First-principles data

Cu9ZnGa2 [P4/mmm] by r²SCAN -> electronic density of states near the Fermi level (within about 0.4 eV) 0.275 states/eV per atom
Ni3Au2CuSn6 [P-3m1], neutral Ni vacancy (next to 2 Au and 6 Sn), 36-atom cell by GGA-PBEsol -> electronic density of states near the Fermi level (within about 0.4 eV) 0.433 states/eV per atom
WSiC2 [R3m, no. 160], Ge on the C site (site 3 of 8), 3.12% Ge by GGA-PBEsol (remark: doubtful: the cells may differ in a second way, such as a distortion that only some of them made, so their differences needn't come from the stated change) -> electronic density of states near the Fermi level (within about 0.4 eV) 0.284 states/eV per atom
Sr2Pd4Sn3As [P-4m2, no. 115], neutral vacancy on the Sn sublattice (4-fold site), 30-atom cell by r²SCAN -> electronic density of states near the Fermi level (within about 0.4 eV) 0.457 states/eV per atom
ZrTaNb4N6 [P3m1, no. 156], W on the Nb site (site 4 of 4), 1 in 16 by r²SCAN -> electronic density of states near the Fermi level (within about 0.4 eV) 0.233 states/eV per atom
Y4SiSe3 [I4/mmm], neutral Si vacancy, 32-atom cell by DFT-LDA -> electronic density of states near the Fermi level (within about 0.4 eV) 0.421 states/eV per atom
Cu3In [I4/mmm, no. 139] by r²SCAN+D4+SOC -> electronic density of states near the Fermi level (within about 0.4 eV) 0.270 states/eV per atom
BaCaPtAl [R3m, no. 160] by r²SCAN -> electronic density of states near the Fermi level (within about 0.4 eV) 0.869 states/eV per atom
Sn5Ge4Si3 [Cm, no. 8], neutral vacancy on the Si sublattice (next to 3 Ge and 1 Si), 36-atom cell by r²SCAN+SOC -> electronic density of states near the Fermi level (within about 0.4 eV) 0.155 states/eV per atom
BaPtN [P42/mmc, no. 131] by WC -> electronic density of states near the Fermi level (within about 0.4 eV) 0.299 states/eV per atom
Ta6GeSe11 [P31m, no. 157], middle pair by r²SCAN+D3(BJ) -> electronic density of states near the Fermi level (within about 0.4 eV) 0.656 states/eV per atom, pair interaction energy (negative = attractive) 0.085 eV
RuN2 [Pnnm, no. 58], W on the Ru site, 1 in 8 by r²SCAN -> electronic density of states near the Fermi level (within about 0.4 eV) 0.349 states/eV per atom
Y3Au2Ag3 [P31m, no. 157], neutral H interstitial defect, 24-atom cell by r²SCAN+SOC -> electronic density of states near the Fermi level (within about 0.4 eV) 0.549 states/eV per atom
SrAg6Zn6 [C2/m, no. 12], neutral interstitial Ag, 26-atom cell by GGA-PBEsol -> electronic density of states near the Fermi level (within about 0.4 eV) 0.307 states/eV per atom
Mo3Ni2N [P4132, no. 213], neutral C interstitial defect, 24-atom cell by HISS (remark: doubtful: the average over energy may be far from the value at the Fermi level itself, and can even change the other way) -> electronic density of states near the Fermi level (within about 0.4 eV) 0.317 states/eV per atom
TaPtSe2Te2 [P-3m1] by r²SCAN -> electronic density of states near the Fermi level (within about 0.4 eV) 0.350 states/eV per atom